When NaPO3 (R-3c, rhombohedral) (+1.5% (0001) biaxial strain) is calculated with GGA-PBE, the strain energy Es is 1.160 meV/atom and the avg. in-plane stress (+ = tension) is 1.002 GPa. We ran EAM (force field) on NiCoAl (F-43m, cubic) (-2.25% (001) biaxial strain) and found that its strain energy Es is 5.931 meV/atom and its avg. in-plane stress (+ = tension) is -2.837 GPa. When Pb2HfSnO6 (I4/m, tetragonal) (+0.8% (100) biaxial strain) is calculated with GGA-PBEsol, the strain energy Es is 1.433 meV/atom and the avg. in-plane stress (+ = tension) is 2.340 GPa. We ran GGA-PBEsol on Sn3Ge3N8 (Pm, monoclinic) (+1% (001) biaxial strain) and found that its strain energy Es is 1.549 meV/atom and its avg. in-plane stress (+ = tension) is 1.882 GPa. When a 2D form of BiSb5Se9 (+2.4% in-plane uniaxial strain perpendicular to the shortest lattice vector) is calculated with GGA-PBEsol, the strain energy Es is 3.135 meV/atom and the 2D uniaxial stress σ (positive in tension) is 1.504 N/m. We ran r²SCAN on a 2D form of NbWTe4 (isotropic in-plane strain of +2%) and found that its strain energy Es is 7.380 meV/atom and its mean in-plane 2D stress (positive = tensile) is 1.614 N/m. We ran GFN1-xTB (tight binding) on Ti7NbC4 (R3m) (-2.4% biaxial strain in the (10-10) plane) and found that its strain energy Es is 14.29 meV/atom and its avg. in-plane stress (+ = tension) is -8.796 GPa. When InGaCl2Br2 (C2/m, monoclinic) (+1% (100) biaxial strain) is calculated with LDA, the strain energy Es is 0.937 meV/atom and the avg. in-plane stress (+ = tension) is 0.595 GPa. We ran PBE+rVV10L on C (R-3m, rhombohedral) (ε_[11-20] = +1%, uniaxial) and found that its strain energy Es is 2.723 meV/atom and its uniaxial tensile stress (negative in compression) is 9.395 GPa. We ran PET-OMAD-S (machine-learned potential) on Si4CGe3 (Amm2, orthorhombic) (ε_[100] = +3%, uniaxial) and found that its strain energy Es is 6.342 meV/atom and its uniaxial tensile stress (negative in compression) is 3.631 GPa. When Sc4InN5 (R-3m, rhombohedral) (+1.6% (0001) biaxial strain) is calculated with SevenNet-0 (machine-learned potential), the strain energy Es is 6.721 meV/atom and the avg. in-plane stress (+ = tension) is 5.709 GPa. We ran PBE+D3(BJ) on CH (P-3m1) (+3% shear strain between [11-20] and [1-100]) and found that its strain energy Es is 4.518 meV/atom and its shear component of the stress tensor is 7.616 GPa. When Cd4HgTe5 (R3m) (+0.8% biaxial strain in the (0001) plane) is calculated with Stillinger-Weber (force field), the strain energy Es is 1.060 meV/atom and the avg. in-plane stress (+ = tension) is 0.620 GPa. We ran vdW-DF on CuAu-ordered GaAlN2 (P-4m2) (-1% biaxial strain in the (001) plane) and found that its strain energy Es is 1.868 meV/atom and its avg. in-plane stress (+ = tension) is -2.638 GPa. We ran r²SCAN on Na2GeO3 (Cmc21) (+1.5% biaxial strain in the (001) plane) and found that its strain energy Es is 2.469 meV/atom and its avg. in-plane stress (+ = tension) is 1.963 GPa. When Nb6BiSb (Pm-3, cubic) (-1.5% (001) biaxial strain) is calculated with GGA-PBEsol, the strain energy Es is 10.07 meV/atom and the avg. in-plane stress (+ = tension) is -5.876 GPa. We ran rigid-ion Morse (force field) on cubic BaTiO3 (Pm-3m) (+1% uniaxial strain along [001]) and found that its strain energy Es is 0.512 meV/atom and its uniaxial tensile stress (negative in compression) is 1.269 GPa. When SnSSe (R3m, rhombohedral) (ε_[1-100] = +1.6%, uniaxial) is calculated with LDA, the strain energy Es is 1.201 meV/atom and the uniaxial tensile stress (negative in compression) is 1.052 GPa. We ran PET-OMAD-S (machine-learned potential) on TaNb5N6 (Cm) (+3% biaxial strain in the (001) plane, other dimensions held) and found that its strain energy Es is 38.64 meV/atom and its avg. in-plane stress (+ = tension) is 18.47 GPa. When HfSi2O6 (C222, orthorhombic) (-2.4% (100) biaxial strain) is calculated with GGA-PBEsol, the strain energy Es is 9.491 meV/atom and the avg. in-plane stress (+ = tension) is -3.445 GPa. When rock salt ZnO (Fm-3m, cubic) (-2% (110) biaxial strain) is calculated with GGA-PBEsol, the strain energy Es is 8.146 meV/atom and the avg. in-plane stress (+ = tension) is -6.075 GPa. When SnTe2 (Fd-3m, cubic) (-1.5% (001) biaxial strain) is calculated with r²SCAN (remark: doubtful: it includes the strain energy of another functional's geometry), the strain energy Es is 11.27 meV/atom. When Al2NP (P3m1, trigonal) (+1.5% (0001) biaxial strain) is calculated with r²SCAN, the strain energy Es is 5.086 meV/atom and the avg. in-plane stress (+ = tension) is 3.544 GPa. We ran PW91 on quartz (SiO2) (P3_121, trigonal) (-1.2% (0001) biaxial strain) and found that its strain energy Es is 0.772 meV/atom and its avg. in-plane stress (+ = tension) is -0.890 GPa. We ran PET-MAD-S 1.6 (machine-learned potential) on rock-salt CaS (Fm-3m) (+1.5% biaxial strain in the (001) plane, other dimensions held) and found that its strain energy Es is 4.811 meV/atom and its avg. in-plane stress (+ = tension) is 2.129 GPa. When CuPt-ordered InGaSb2 (R3m) (+2.4% uniaxial strain along [0001], other dimensions held) is calculated with SevenNet-0 (machine-learned potential), the strain energy Es is 3.338 meV/atom and the uniaxial tensile stress (negative in compression) is 1.307 GPa. We ran MACE-MPA-0 (machine-learned potential) on WMoN2 (Imm2, orthorhombic) (ε_[010] = -1.2%, uniaxial) and found that its strain energy Es is 3.759 meV/atom and its uniaxial tensile stress (negative in compression) is -10.12 GPa. We ran PET-OMat-S (machine-learned potential) on Ge4Si5C5 (Cm, monoclinic) (ε_[100] = -3.6%, uniaxial) and found that its strain energy Es is 8.185 meV/atom and its uniaxial tensile stress (negative in compression) is -5.282 GPa. We ran GGA-PBEsol on Ba2TaSnO6 (P4/mmm, tetragonal) (-1.2% (100) biaxial strain) and found that its strain energy Es is 4.153 meV/atom and its avg. in-plane stress (+ = tension) is -3.303 GPa. When diopside (CaMgSi2O6) (-2% (001) biaxial strain) is calculated with GGA-PBEsol, the strain energy Es is 7.196 meV/atom and the avg. in-plane stress (+ = tension) is -5.108 GPa. We ran PET-MAD-S 1.6 (machine-learned potential) on Hf2Ti2AlN3 (P6_3/mmc, hexagonal) (+1% (0001) biaxial strain) and found that its strain energy Es is 2.510 meV/atom and its avg. in-plane stress (+ = tension) is 3.168 GPa. We ran GGA-PBEsol on InGaO3 (Cm, monoclinic) (under uniaxial strain of +3% in the [001] direction, other dimensions fixed) and found that its strain energy Es is 7.654 meV/atom and its uniaxial tensile stress (negative in compression) is 7.229 GPa.